tetragonal K₂SeBr₆ (P4/mnc), bromine interstitial (Brᵢ)
functional: r2SCAN+rVV10 with HSE06 band edges
unpaired electron number in the q = +1 state: 0.00
unpaired electron number in the q = 0 state: 1
unpaired electron number in the q = -1 state: 0.00

monoclinic Bi₂AsS₂ (C2/m), vacant arsenic site (VAs)
functional: r2SCAN+rVV10 with HSE06 band edges
unpaired electron number in the q = +1 state: 0.00
unpaired electron number in the q = 0 state: 1
unpaired electron number in the q = -1 state: 0.00

triclinic Lu₅GaS₉ (P1̄), vacant lutetium site (VLu), Wyckoff 2i, at 0.25 0.49 0.01 in direct coordinates
functional: r2SCAN with HSE06 band edges
remark: further charges may be stable
unpaired electron number in the q = +1 state: 0.00
unpaired electron number in the q = -2 state: 1
unpaired electron number in the q = -3 state: 0.00

monoclinic SrTeSe₂ (Pm), fluorine-for-selenium substitution (FSe), multiplicity 2, Wyckoff letter c, fractional position 0.51, 0.25, 0.14
functional: r2SCAN+rVV10 with HSE06 band edges
unpaired electron number in the q = +1 state: 0.00
unpaired electron number in the q = 0 state: 1
unpaired electron number in the q = -1 state: 0.00